formula; symmetry; theory; remark; result
Al₂InP₃; P3m1; PET-OMat-S+D3(BJ) (machine-learned potential); -; "shear modulus (Hill average) 39.75 GPa; Young's modulus (Hill average) 102.2 GPa; elastic constant C11 139.7 GPa; elastic constant C12 53.07 GPa; elastic constant C13 44.10 GPa; elastic constant C33 154.7 GPa"
O₈ScSi₂Ta; I4̄m2; LDA; -; "shear modulus (Hill average) 113.2 GPa; Young's modulus (Hill average) 294.3 GPa; elastic constant C11 462.6 GPa; elastic constant C12 86.76 GPa"
ordered GaSe₀.₆₂₅S₀.₃₇₅; P3m1; MACE-MPA-0+D3(BJ) (machine-learned potential); -; "shear modulus (Hill average) 21.46 GPa; Young's modulus (Hill average) 53.76 GPa; elastic constant C11 99.64 GPa; elastic constant C12 30.52 GPa; elastic constant C13 11.62 GPa; elastic constant C33 47.41 GPa"
ordered Ca₃Sn₀.₅Ge₀.₅O; Fm3̄m; TPSS; doubtful; "shear modulus (Hill average) 48.04 GPa; Young's modulus (Hill average) 112.9 GPa; Poisson's ratio (Hill average) 0.175; longitudinal speed of sound in a polycrystal 5.890 km/s; transverse speed of sound in a polycrystal 3.695 km/s; elastic Debye temperature 433.1 K"
CoNiGeSi; P21; SevenNet-l3i5 (machine-learned potential); -; "shear modulus (Hill average) 47.79 GPa; Young's modulus (Hill average) 132.4 GPa"
AsGa₇Sb₆; R3m; MACE-MPA-0 (machine-learned potential); -; "shear modulus (Hill average) 25.49 GPa; Young's modulus (Hill average) 65.29 GPa; elastic constant C11 90.45 GPa; elastic constant C12 32.63 GPa; elastic constant C13 25.57 GPa; elastic constant C33 98.42 GPa"
In2PN; P-4m2; PBE; -; "shear modulus (Hill average) 35.81 GPa; Young's modulus (Hill average) 93.73 GPa; energy of mixing from InP and InN in the F-43m structure 142.0 meV/atom; Poisson's ratio (Hill average) 0.309; longitudinal speed of sound in a polycrystal 4.863 km/s; transverse speed of sound in a polycrystal 2.559 km/s"
C₃SiTi₂W₂; P3̄m1; PET-OMAD-S (machine-learned potential); -; "shear modulus (Hill average) 135.3 GPa; Young's modulus (Hill average) 342.0 GPa; elastic constant C11 391.5 GPa; elastic constant C12 145.6 GPa; elastic constant C13 183.0 GPa; elastic constant C33 363.0 GPa"